{"formula": "wurtzite Al0.67Sc0.33N with B on 8.33% of the cation sites", "case": "stress-free, one quasi-random Al28Sc16B4N48 cell", "xc": "r2SCAN+rVV10", "effective coordination number of N": 3.1, "mean bond length of N [Å]": 1.843}
{"formula": "amorphous-phase InGaZnO4", "case": "O atom (bonded to 2 In and 1 Ga; 3.86 Å from the defect) at an O vacancy (charge +2; the missing O was bonded to 1 In, 1 Ga and 2 Zn; nearest metals Zn at 2.2 Å, Zn at 2.4 Å, In at 2.4 Å, Ga at 3.0 Å and In at 3.6 Å)", "xc": "r²SCAN", "remark": "not checked against measurements; a learned potential made the glass; includes a lasting rearrangement of the glass; without the cell's charged background, about 0.2 eV higher per unit of positive charge; with the core hole its sign may differ", "initial-state O 1s binding-energy shift (relative to its element's mean in the defect-free film) [eV]": -0.25, "initial-state O 1s binding-energy shift (relative to the same atom without the defect) [eV]": -0.25}
{"formula": "Ru solute at the Σ3 (112)[1-10] STGB in fcc Cu", "case": "substitutional at a Cu site 2.0 Å from the GB plane, one solute per 0.63 nm²", "xc": "r²SCAN", "remark": "this method missed its lab check", "segregation energy from a substitutional site in bulk Cu (negative if bound) [eV]": 0.07}
{"formula": "step NH3* + Cl* → NH2* + HCl* on Mo(110) with a preadsorbed Cl coverage of 5.3 nm⁻²", "case": "periodic surface cell of 1.12 square nanometres", "xc": "harmonic transition-state theory on r2SCAN+rVV10//rev-vdW-DF2", "remark": "the same calculation in rev-vdW-DF2 missed its lab check on clean surfaces' barriers; the layer rearranges into a higher form than its reference, and a lower one may exist; a lower minimum lies just before the saddle", "log10 of the forward rate constant in s⁻¹ (200 °C, per site at unit coverages)": -4.2, "log10 of the forward rate constant in s⁻¹ (300 °C, per site at unit coverages)": -1.3, "log10 of the forward rate constant in s⁻¹ (400 °C, per site at unit coverages)": 0.8}
{"formula": "bare (0001)-oriented Ru", "case": "band of the Mo-Cl stretch of Cl bonded to Mo and Ru (one mode per cell) at the reacting site after the step MoOCl4 → MoOCl3* + Cl*, slab model with a cell area of 1.0 nm²", "xc": "r2SCAN+rVV10", "remark": "the product may have lower forms", "mean length of the stretching bonds [Å]": 2.367, "Cartesian force constant between the bond's two atoms (along the bond) [eV/Å²]": 7.8, "share of the named motion in the band [%]": 73}
{"formula": "reaction intermediate of Co(CH2CHCH2)(CO)3 + Al(CH3)2Cl → CoCl(CO)3 + Al(CH2CHCH2)(CH3)2 (ligand exchange, gas phase)", "case": "S = 0, new bonds formed and old bonds not yet broken", "xc": "r2SCAN-D4//ωB97X-D3(BJ)", "remark": "not checked against measurements", "enthalpy at 298 K relative to the separated reactants [kJ/mol]": 11.0}
{"formula": "Ge + In system (two neutral atoms in free space)", "case": "lowest electronic state identified", "xc": "scalar-relativistic r2SCAN", "remark": "the basis may hold a barely bound electron too tightly", "energy of the next electron configuration found above the lowest (0.45 Å apart) [eV]": 0.13}
{"formula": "bixbyite In2O3", "sg": "Ia-3", "case": "W on In's site next to interstitial O, charge +1, on the In site with 6 O at 2.13 to 2.23 Å, atom: O with 1 W at 1.93 Å and 3 In at 2.27 to 2.40 Å, 1.9 Å from the defect", "xc": "r²SCAN", "Bader charge of O (ground state) [e]": -1.22, "change in the Bader charge of O (from the perfect crystal) [e]": 0.07}
{"formula": "saturated AlN(10-10) with one Al–NH2 bond per topmost Al and one N–H bond per topmost N", "case": "band of the N-C stretch of CH3 bonded to N (the 3rd highest in wavenumber of 3 such; 2 modes per cell) at the reacting site after the step N-H* + Hf(NEtMe)4 → N-Hf(NEtMe)3* + HNEtMe, slab model with a cell area of 0.9 nm²", "xc": "GGA-PBEsol", "remark": "not checked against measurements; the product may have lower forms", "infrared intensity (per cell, field normal to the surface) [km/mol]": 6.1}
{"formula": "the gas-phase dissociative electron attachment e⁻ + CFBrI2 → CBrI2⁻ + F", "xc": "CCSD(T)//ωB97X-D3(BJ)", "remark": "not checked against measurements", "thermochemical threshold energy at 0 K [eV]": 1.80}
{"formula": "hydroxylated α-Al2O3(0001), with 15.3 bridging OH per nm²", "case": "B atom (bonded to 3 Br, and to O of the surface) of intact adsorbed BBr3, coverage 0.73 per nm²", "xc": "PBEsol ΔSCF on r2SCAN+rVV10 geometries", "remark": "its lab check passed, but had no case like this; a bond of the surface opens", "core-level B 1s binding energy (from the vacuum level of the adsorbate-free surface, calibrated to one measured line) [eV]": 197.01}
{"formula": "gas-phase dissociative electron attachment e⁻ + Ir(Me-amd)(C2H4) → Ir(C2H4)⁻ + Me-amd", "case": "Me-amd: N,N'-dimethylacetamidinato", "xc": "ωB97M-V//ωB97X-D3(BJ)", "remark": "not checked against measurements; a ground state's spin is unsure; spin-contaminated", "thermochemical threshold energy at 0 K [eV]": 3.11}
{"formula": "baddeleyite (zirconium oxide)", "case": "H at an interstitial site next to O-site N (H_{i}–N_{O}), most favourable atomic arrangement for each defect charge", "xc": "r²SCAN", "remark": "not checked against measurements", "lowest principal value of the elastic dipole (positive if it expands the crystal) (charge 0) [eV]": -1.4, "middle principal value of the elastic dipole (positive if it expands the crystal) (charge 0) [eV]": 1.8, "highest principal value of the elastic dipole (positive if it expands the crystal) (charge 0) [eV]": 6.2}
{"formula": "amorphous HfO2 with 6.7 OH per nm²", "case": "reaction O-H* + MoO2Cl2 → O-MoO2Cl* + HCl at a full inhibitor layer of butylphosphonic acid (bound by BuPO3H2 + OH* → PC4H10O3* + H2O; 3.3 per nm²), 1.19 nm² cell, gas at 10 Pa", "xc": "transition-state theory on rev-vdW-DF2//r2SCAN+rVV10", "remark": "not checked against measurements; one patch of a glass that a learned potential made; with estimated vibrations", "log10 of the net rate per site in s⁻¹, ignoring competing reactions (250 °C)": -4.7, "log10 of the net rate per site in s⁻¹, ignoring competing reactions (400 °C)": -3.8, "log10 of the net rate per site in s⁻¹, ignoring competing reactions (550 °C)": -3.2}
{"formula": "gas-phase reaction HCl + SiH3OSiOSiH3 → SiHCl(OSiH3)2", "case": "second reactant: a molecular model of a twofold Si, which is a silylene; surface modeled: silica", "xc": "CCSD(T)//ωB97X-D3(BJ)", "remark": "not checked against measurements", "activation enthalpy at 298 K (from separated reactants, singlet path) [kJ/mol]": 50.8}
{"formula": "scandium trialuminide", "sg": "Pm-3m, cubic", "case": "Sc randomly substituted for Al, defect-to-lattice-site ratio 2.9:100, corresponding to 4% of the aluminum positions", "xc": "r2SCAN on PBEsol geometries", "rough share of the projected density of states at the Fermi level (on Sc) [%]": 77, "rough share of the projected density of states at the Fermi level (on Al) [%]": 23}
{"formula": "cubic yttrium(III) oxide", "sg": "Ia-3, cubic", "case": "O-site F next to O-site F (F_{O}–F_{O}), most favourable atomic arrangement for each defect charge", "xc": "DD-r2SCAN", "remark": "not checked against measurements", "lowest principal value of the elastic dipole (positive if it expands the crystal) (charge 0) [eV]": 3.6, "middle principal value of the elastic dipole (positive if it expands the crystal) (charge 0) [eV]": 5.2, "highest principal value of the elastic dipole (positive if it expands the crystal) (charge 0) [eV]": 6.1}
{"formula": "RuO4 adsorbed on a free monolayer of MoS2", "case": "coverage 0.72 per nm², intact", "xc": "RPA@PBEsol//r2SCAN+rVV10", "remark": "not checked against measurements", "adsorption energy (negative if bound) [eV]": -0.29}
{"formula": "diamond cubic silicon", "case": "O at an interstitial site next to a monovacancy (O_{i}–V_{Si}), μ_tot(q = 0) = 0 μB, μ_tot(q = -1) = 1 μB", "xc": "HISS", "remark": "a lower electronic state was found; such values missed their lab check", "emission width at 0 K (electron capture at charge 0) [eV]": 0.14, "emission width at 0 K (hole capture at charge -1) [eV]": 0.11}
{"formula": "gaseous Sn(OH)(OiPr)", "case": "name: hydroxo(isopropoxo)tin", "xc": "ωB97M-V without VV10//ωB97X-D3(BJ)", "remark": "not checked against measurements", "mean static electronic polarizability [Å³]": 13.2}
{"formula": "molybdenum phosphide", "sg": "P-6m2, hexagonal", "case": "freestanding 3.98-nm-thick (0001)-oriented thin film, 25 atomic planes, both outermost planes Mo, [1-100] transport at 300 K", "xc": "PBEsol on rescaled r2SCAN geometries", "remark": "not checked against measurements", "ballistic conductance per width [G₀/nm]": 31.1, "ballistic conductance per cross-sectional area [×10¹⁵ S/m²]": 0.611, "ratio to the bulk's ballistic conductance per area": 0.986, "ratio to the bulk's conductivity (at the same constant relaxation time)": 0.740}
{"formula": "OH-terminated a-WO3 (4.1 OH/nm²) as a model for tungsten native oxide", "case": "bis(cyclopentadienyl)dihydridomolybdenum adsorbed, 1.46 nm² periodic slab model", "xc": "r2SCAN+rVV10", "remark": "one patch of a glass that a learned potential made", "change in the cell's dipole moment on adsorption (positive if its positive end points outward) [e Å]": 0.86, "zero-point correction to the adsorption energy [eV]": 0.06, "harmonic entropy of adsorption (250 °C, 1 bar) [J/(mol K)]": -184}
{"formula": "electron-impact fragmentation of MoF2(NH2) gas into the cation MoF(NH2)⁺ and the atomic anion F⁻", "xc": "PBE0-D3(BJ)//ωB97X-D3(BJ)", "remark": "not checked against measurements", "thermochemical threshold energy at 0 K [eV]": 9.89}
{"formula": "α-GeTe", "sg": "R3m", "case": "Ti on Ge's site", "xc": "r2SCAN+rVV10 with HSE06 band edges", "remark": "a charge may not be stable; this method missed its lab check", "highest stable charge [e]": 2}
{"formula": "GaN (hexagonal, P63mc) with 2.78% O occupancy on the N site (1.2×10²¹ cm⁻³)", "case": "periodic dopants in charge state q = 0, undoped lattice parameters from r2SCAN, w/o SOC", "xc": "r²SCAN", "remark": "not checked against measurements", "Fermi level above the conduction band edge [eV]": 1.297}
{"formula": "dissociation step C2(a) → 2 C(a) on TaSi2(10-12) with an outermost Si layer", "xc": "harmonic transition-state theory on rev-vdW-DF2", "remark": "this method missed its lab check on barriers; the saddle has no imaginary mode on a rigid slab", "log10 of the forward rate constant in s⁻¹ (200 °C)": -0.1, "log10 of the forward rate constant in s⁻¹ (300 °C)": 2.2, "log10 of the forward rate constant in s⁻¹ (400 °C)": 3.9}
{"formula": "clean Si(001)-2×1 having a lone arsenic atom in the subsurface position just under the site", "case": "reaction SiH3CH3(g) → SiH2CH3* + H* (dissociative adsorption) at the two atoms of one dimer (bare Si and bare Si), 2.36 nm² simulation cell", "xc": "transition-state theory on rev-vdW-DF2//r2SCAN+rVV10", "remark": "r2SCAN+rVV10 missed its lab check on barriers; its electronic state is in doubt", "log10 of the rate constant of crossing the barrier in s⁻¹ (from the adsorbed state, 400 °C)": 9.2, "log10 of the rate constant of crossing the barrier in s⁻¹ (from the adsorbed state, 600 °C)": 9.9, "log10 of the rate constant of crossing the barrier in s⁻¹ (from the adsorbed state, 800 °C)": 10.3, "log10 of the rate constant of crossing the barrier in s⁻¹ (from the adsorbed state, 1000 °C)": 10.6}
{"formula": "Cl/CoSi2(111) (Si-terminated surface)", "case": "chlorine in the energetically favored site, area density 2.0 nm⁻²", "xc": "BEEF-vdW on rescaled rev-vdW-DF2 geometries", "remark": "the same calculation in rev-vdW-DF2 missed its lab check on pure metals; the thin clean slab is slightly more stable with its upper planes slid", "adsorption energy (Cl taken from gaseous HCl minus ½ H2, negative if exothermic) [eV]": -0.94}
{"formula": "amorphous SiO2 bearing 4.1 OH groups per square nanometer", "case": "N atom (in C4H13N2Si; bonded to 2 C and Si; accepting an H bond from O) of the adsorbed product of the step O-H* + SiH(NMe2)3 → O-SiH(NMe2)2* + HNMe2, θ = 0.69 nm⁻²", "xc": "r2SCAN ΔSCF on r2SCAN+rVV10 geometries", "remark": "its lab check passed, but had no case like this; one small patch, and a learned potential made the glass; the surface is metastable, as it has a lower form; the product may have lower forms", "core-level N 1s binding energy (from the vacuum level of the adsorbate-free surface, calibrated to one measured line) [eV]": 404.62}
{"formula": "YRhGe", "sg": "Pnma", "case": "axes b < a < c", "xc": "r²SCAN", "lattice constant a [Å]": 6.933, "lattice constant b [Å]": 4.295, "lattice constant c [Å]": 7.540}
{"formula": "the aqueous cleavage of the Si-N bond of Si(OH)3-NHSiH3 (a cluster model of silicon nitride) by water (helped by acetic acid)", "case": "3 further explicit waters, etchant at 1 mol/L, associative path", "xc": "ωB97M-V/SMD//B3LYP-D4", "remark": "this method missed its lab check", "Gibbs energy of the reactant complex relative to the separated reactants (25 °C) [kJ/mol]": 10.8, "Gibbs energy of the first transition state relative to the separated reactants (Si-O forms, 25 °C) [kJ/mol]": 46.8, "Gibbs energy of the first intermediate relative to the separated reactants (adduct, 25 °C) [kJ/mol]": 28.2, "Gibbs energy of the second intermediate relative to the separated reactants (adduct, 25 °C) [kJ/mol]": 20.4, "Gibbs energy of the third transition state relative to the separated reactants (Si-N breaks, 25 °C) [kJ/mol]": 24.1, "Gibbs energy of the product complex relative to the separated reactants (25 °C) [kJ/mol]": -23.5}
{"formula": "CH3C adsorbed on Ni(111)", "case": "periodic surface cell of 0.85 square nanometres", "xc": "RPBE//rev-vdW-DF2", "remark": "not checked against measurements; a forced packing, past saturation", "mean formation energy per adsorbate (11.8 per nm², against CH4(g) and H2(g)) [eV]": 3.33, "mean formation energy per adsorbate (13.0 per nm², against CH4(g) and H2(g)) [eV]": 3.95}